AuPdCa2 (Fm-3m, cubic) / DFT (PBEsol) / mean density of states in a window of roughly ±0.2 eV centred on EF 0.467 states/eV per atom / average electron speed at the Fermi level 6.876 10⁵ m/s
TaSnTiSe6 (P3m1, trigonal), biaxially strained by +2% in the (10-10) plane / revTPSS / mean density of states in a window of roughly ±0.2 eV centred on EF 0.350 states/eV per atom
Fe3SnGe2 (P6/mmm, hexagonal) / r2SCAN meta-GGA / mean density of states in a window of roughly ±0.2 eV centred on EF 0.540 states/eV per atom / spin polarization around the Fermi energy -3.07 % / maximum atom-resolved spin moment 2.408 μB
Ga2InN2As (P3m1, trigonal), biaxially strained by +2.4% in the (10-10) plane / r2SCAN meta-GGA / mean density of states in a window of roughly ±0.2 eV centred on EF 0.098 states/eV per atom / strain energy per atom 12.17 meV/atom / average in-plane normal stress (+ tensile, − compressive) 4.637 GPa
CGe2Si2 (Imm2, orthorhombic) / r²SCAN+SOC / mean density of states in a window of roughly ±0.2 eV centred on EF 0.033 states/eV per atom
Cd5Au (P-62m, hexagonal) / DFT (PBEsol) / mean density of states in a window of roughly ±0.2 eV centred on EF 0.205 states/eV per atom
Sn2Rh (I4/mcm, tetragonal) / HSE12s / mean density of states in a window of roughly ±0.2 eV centred on EF 0.306 states/eV per atom
W3V2TaC3 (P3m1, trigonal) / DFT (PBEsol) / mean density of states in a window of roughly ±0.2 eV centred on EF 0.397 states/eV per atom / VRH shear modulus G 166.7 GPa / aggregate Young's modulus Y (VRH) 419.0 GPa / elastic tensor component C11 540.6 GPa / elastic tensor component C12 137.6 GPa / elastic tensor component C13 177.4 GPa
AlGa3N3As (P3m1, trigonal), strained +3.6% in shear between [1-100] and [11-20] / DFT-LDA / mean density of states in a window of roughly ±0.2 eV centred on EF 0.145 states/eV per atom / shearing stress 2.862 GPa
IrMo2Si3 (P4/mmm, tetragonal), biaxially strained by +1% in the (110) plane / r2SCAN meta-GGA / mean density of states in a window of roughly ±0.2 eV centred on EF 0.599 states/eV per atom / strain energy per atom 2.758 meV/atom / average in-plane normal stress (+ tensile, − compressive) 3.139 GPa
Rh2FeTi3 (P4/mmm, tetragonal) / r2SCAN meta-GGA (remark: doubtful) / mean density of states in a window of roughly ±0.2 eV centred on EF 0.808 states/eV per atom
Cr2Ti2C3 (C2/m, monoclinic) / DFT (PBEsol) / mean density of states in a window of roughly ±0.2 eV centred on EF 0.656 states/eV per atom / VRH shear modulus G 135.3 GPa / aggregate Young's modulus Y (VRH) 337.9 GPa / VRH Poisson's ratio 0.248 / polycrystalline longitudinal elastic wave velocity vl 8.576 km s⁻¹ / transverse acoustic velocity vT in polycrystalline form 4.962 km s⁻¹
InPd7 (I4/mmm, tetragonal), under uniaxial strain of +1% in the [100] direction / v2-sregTM / mean density of states in a window of roughly ±0.2 eV centred on EF 1.228 states/eV per atom
SrMgAg (P4/nmm) / DFT (PBEsol) / mean density of states in a window of roughly ±0.2 eV centred on EF 0.657 states/eV per atom / VRH shear modulus G 10.47 GPa / aggregate Young's modulus Y (VRH) 28.44 GPa / elastic tensor component C11 41.47 GPa / elastic tensor component C12 28.69 GPa / elastic tensor component C13 29.20 GPa
Zn3Au (Pm-3m, cubic), at the lattice parameters of AuNi3 / HISS / mean density of states in a window of roughly ±0.2 eV centred on EF 0.155 states/eV per atom / average electron speed at the Fermi level 17.21 10⁵ m/s
CoCuSr2Si2 (P-4m2, tetragonal) / HSE06 hybrid DFT / mean density of states in a window of roughly ±0.2 eV centred on EF 0.341 states/eV per atom / spin polarization around the Fermi energy 4.87 % / maximum atom-resolved spin moment 1.750 μB
CoB (Cmcm, orthorhombic) / DFT (PBEsol) / mean density of states in a window of roughly ±0.2 eV centred on EF 0.350 states/eV per atom / average electron speed at the Fermi level 3.216 10⁵ m/s / ħω_p (directional average) 3.681 eV / directionally averaged resistivity–mean free path product 12.98 10⁻¹⁶ Ω m²
Pd2TaHf3 (P4mm, tetragonal), at the lattice parameters of Hf3ZrPd2 / WC (remark: doubtful: the result may owe much to the strain of another method's geometry) / mean density of states in a window of roughly ±0.2 eV centred on EF 0.678 states/eV per atom
PdHfSi (C2/m, monoclinic) / SCAN / mean density of states in a window of roughly ±0.2 eV centred on EF 0.357 states/eV per atom
InCu2Ta (Fm-3m, cubic), biaxially strained by +1% in the (110) plane / DFT (PBEsol) / mean density of states in a window of roughly ±0.2 eV centred on EF 0.491 states/eV per atom / average electron speed at the Fermi level 3.527 10⁵ m/s / strain energy per atom 2.121 meV/atom / average in-plane normal stress (+ tensile, − compressive) 2.295 GPa
hexagonal FeGe / HSE06 hybrid DFT / mean density of states in a window of roughly ±0.2 eV centred on EF 0.302 states/eV per atom / spin polarization around the Fermi energy -8.54 % / maximum atom-resolved spin moment 2.916 μB [measured: ordered moment 1.67 μB (hexagonal, for Fe, 4.2 K)]
Pd2TiHf3 (P4mm, tetragonal), (001)-plane biaxial strain: -2.4%, cell clamped out of plane / HSE12s / mean density of states in a window of roughly ±0.2 eV centred on EF 0.546 states/eV per atom / strain energy per atom 22.76 meV/atom / average in-plane normal stress (+ tensile, − compressive) -8.598 GPa
GaIr2Mg (P4/mmm, tetragonal), biaxially strained by +0.75% in the (100) plane / DFT (PBEsol) / mean density of states in a window of roughly ±0.2 eV centred on EF 0.303 states/eV per atom / average electron speed at the Fermi level 8.112 10⁵ m/s / strain energy per atom 1.803 meV/atom / average in-plane normal stress (+ tensile, − compressive) 2.775 GPa
Ga3AuSc4 (P4/mmm, tetragonal) / HSEsol / mean density of states in a window of roughly ±0.2 eV centred on EF 0.459 states/eV per atom
Sn2WSSe5 (P3m1, trigonal) / r2SCAN meta-GGA / mean density of states in a window of roughly ±0.2 eV centred on EF 0.188 states/eV per atom
Ta2CSe2 (R-3m, rhombohedral) / DFT-LDA / mean density of states in a window of roughly ±0.2 eV centred on EF 0.194 states/eV per atom
CuAu2Hf (P4/mmm, tetragonal) / DFT (PBEsol) / mean density of states in a window of roughly ±0.2 eV centred on EF 0.647 states/eV per atom / average electron speed at the Fermi level 4.571 10⁵ m/s
TiCu3 (Fm-3m, cubic) / revTPSS / mean density of states in a window of roughly ±0.2 eV centred on EF 0.735 states/eV per atom / average electron speed at the Fermi level 3.344 10⁵ m/s
IrCrTa2 (P4/mmm, tetragonal), biaxially strained by -2.4% in the (001) plane / DFT (PBEsol) / mean density of states in a window of roughly ±0.2 eV centred on EF 0.633 states/eV per atom / average electron speed at the Fermi level 3.669 10⁵ m/s / strain energy per atom 10.44 meV/atom / average in-plane normal stress (+ tensile, − compressive) -5.050 GPa
AuPdRhLa (Pmmm, orthorhombic) / PBEsol+SOC / mean density of states in a window of roughly ±0.2 eV centred on EF 0.453 states/eV per atom / average electron speed at the Fermi level 4.723 10⁵ m/s
SnZn2CdSr (Imm2, orthorhombic) / DFT-LDA / mean density of states in a window of roughly ±0.2 eV centred on EF 0.368 states/eV per atom
SrAu2AgAl2 (P-3m1) / DFT-LDA / mean density of states in a window of roughly ±0.2 eV centred on EF 0.343 states/eV per atom